Simulation summary

GFN1-xTB (tight binding) predicts that trigonal Al6 As5 Sb1 in P3m1, No. 156 ((0001) biaxial strain, ε = -1.5%) has a strain-induced change in total energy of 4.117 meV per atom and a half-trace of the in-plane stress tensor (compression negative) of -2.024 GPa.
r2SCAN+D3(BJ) predicts that orthorhombic Br1 Cl1 in Cmcm, No. 63 ((100) biaxial strain, ε = -1%) (remark: doubtful: it relaxed to a cell whose proportions differ from the given one's by over 8%) has a strain-induced change in total energy of 0.648 meV per atom and a half-trace of the in-plane stress tensor (compression negative) of -0.365 GPa.
r2SCAN predicts that zinc-blende GaN ((110) biaxial strain, ε = +3%) has a strain-induced change in total energy of 26.00 meV per atom and a half-trace of the in-plane stress tensor (compression negative) of 11.81 GPa.
r2SCAN+D3(BJ)-ATM gives orthorhombic Ag2 Ge1 Hg1 Se2 Te2 in Fmm2, No. 42 (-3% axial strain in the [100] direction) a strain-induced change in total energy of 2.872 meV per atom and a uniaxial normal stress (compression negative) of -1.072 GPa.
rigid-ion Morse (force field) predicts that monoclinic ordered Mg0.5Zn0.5O in C2/m, No. 12 (-3% axial strain in the [010] direction) has a strain-induced change in total energy of 7.603 meV per atom and a uniaxial normal stress (compression negative) of -8.944 GPa.
PBEsol gives orthorhombic ordered Cd0.75Zn0.25Se in Amm2, No. 38 ([010]–[100] shear strain: +1.2%) a strain-induced change in total energy of 0.124 meV per atom and a shear stress component of 0.124 GPa.
optB86b-vdW gives wurtzite CdSe in P63mc, No. 186 ((0001) biaxial strain, ε = -1.5%) a strain-induced change in total energy of 3.438 meV per atom and a half-trace of the in-plane stress tensor (compression negative) of -1.159 GPa.
LDA predicts that tetragonal SrC2 in I4/mmm, No. 139 ((100) biaxial strain, ε = +0.5%) has a strain-induced change in total energy of 0.276 meV per atom and a half-trace of the in-plane stress tensor (compression negative) of 0.775 GPa.
TPSS predicts that β-Sn in I41/amd, No. 141 (-3.6% axial strain in the [100] direction) (remark: doubtful) has a strain-induced change in total energy of -1.284 meV per atom.
PET-OMat-S (machine-learned potential) gives monoclinic Cd1 Pb1 Sn2 Te4 in P2/m, No. 10 (-2.4% axial strain in the [001] direction) a strain-induced change in total energy of 2.185 meV per atom and a uniaxial normal stress (compression negative) of -0.883 GPa.
MACE-MPA-0 (machine-learned potential) gives FeB-type HfSi in Pnma, No. 62 ((100) biaxial strain, ε = +1%) a strain-induced change in total energy of 3.125 meV per atom and a half-trace of the in-plane stress tensor (compression negative) of 2.876 GPa.
PET-OMat-S (machine-learned potential) gives orthorhombic Cd4 Hg1 S4 Te1 in Imm2, No. 44 ((001) biaxial strain, ε = +2%) a strain-induced change in total energy of 3.028 meV per atom and a half-trace of the in-plane stress tensor (compression negative) of 0.863 GPa.